Computed values

RbYTe4 (111) surface (space group #125) | r²SCAN+rVV10 | surface energy per unit area 0.47 J m⁻²
MgO (space group P-6m2), (10-11) surface | r2SCAN (remark: may be polar) | surface energy per unit area 1.92 J m⁻² [experimental value: MgO (Fm-3m): mean surface energy = 1 J/m² (298 K, in vacuum or inert gas)]
Se5S (110) surface (space group #5) | r²SCAN+rVV10 | surface energy per unit area 0.18 J m⁻²
V3Ga2N (111) surface (space group #213) | r2SCAN | surface energy per unit area 1.97 J m⁻²
Ru2ZnSn (111) surface (space group #225) | PBEsol | surface energy per unit area 2.13 J m⁻²
Zr6Ni7Sn6 (130) surface (space group #21) | r2SCAN | surface energy per unit area 1.89 J m⁻²
Ti4CuAu3 (011) surface (space group #25) | PBEsol | surface energy per unit area 1.93 J m⁻²
ordered GaSb0.75As0.25 (110) surface (space group #121) | r²SCAN+rVV10 | surface energy per unit area 0.71 J m⁻²
LiLa2BiO6 (011) surface (space group #14) | r2SCAN | surface energy per unit area 0.87 J m⁻²
Cd2GeTe4 (space group P-42m), (111) surface | r²SCAN+rVV10 | surface energy per unit area 0.45 J m⁻²
Rh5Pt2 (space group R-3m), (0001) surface | r2SCAN | surface energy per unit area 1.32 J m⁻²
NaFe(CO3)(SeO3) (space group #146), (0001) slab | r²SCAN+U+rVV10 (remark: may be polar) | surface energy per unit area 0.50 J m⁻²
Zn3Ga10GeAs14 (001) surface (space group #5) | r2SCAN | surface energy per unit area 0.71 J m⁻²
Hg2Cd2TeSe3 (100) surface (space group #115) | r²SCAN+rVV10 | surface energy per unit area 0.35 J m⁻²
Ni12Pd4B (100) surface (space group #229) | r2SCAN | surface energy per unit area 2.12 J m⁻²
orthorhombic perovskite strontium hafnate (121) surface (space group #62) | r2SCAN | surface energy per unit area 1.43 J m⁻²
ordered Ta0.75Nb0.25As (110) surface (space group #25) | r2SCAN | surface energy per unit area 2.04 J m⁻²
TaW2Pt2 (111) surface (space group #123) | r2SCAN | surface energy per unit area 2.44 J m⁻²
Sc7O6N2 (space group P-1), (120) surface | r2SCAN | surface energy per unit area 1.27 J m⁻²
NbRh (112) surface (space group #123) | r2SCAN | surface energy per unit area 2.49 J m⁻²
LaLu(BO3)2 (100) surface (space group #11) | r2SCAN (remark: perhaps lowered by a distortion) | surface energy per unit area 0.75 J m⁻²
Sr3MgSi2O8 (space group C2/c), (310) surface | r2SCAN | surface energy per unit area 1.05 J m⁻²
HfZr3Fe4Ge2Si2 (001) surface (space group #25) | r2SCAN | surface energy per unit area 1.94 J m⁻²
CsSc9Hf5S24 (001) surface (space group #10) | r²SCAN+rVV10 | surface energy per unit area 0.11 J m⁻²
LiInHfZrS6 (100) surface (space group #15) | r²SCAN+rVV10 | surface energy per unit area 0.68 J m⁻²
GeSi5C6 (21-30) surface (space group #157) | r²SCAN+rVV10 | surface energy per unit area 2.90 J m⁻²
NbNi4As2 (221) surface (space group #136), treated as non-magnetic | r2SCAN | surface energy per unit area 1.57 J m⁻²
CsIn8As7Te2 (space group P-4m2), (001) surface | r2SCAN (remark: may be polar) | surface energy per unit area 0.68 J m⁻²
Ni6GeP2 (11-21) surface (space group #189), treated as non-magnetic | r2SCAN | surface energy per unit area 1.27 J m⁻²
B37N35 (0001) surface (space group #156) | r2SCAN | surface energy per unit area 0.06 J m⁻²
Ca4Cd3ZnHf8O24 (001) surface (space group #6) | r2SCAN | surface energy per unit area 1.43 J m⁻²
Hf2ZrTa2FeOs6Ir3Al5 (2-10) surface (space group #1), treated as non-magnetic | r2SCAN (remark: may be polar) | surface energy per unit area 3.01 J m⁻²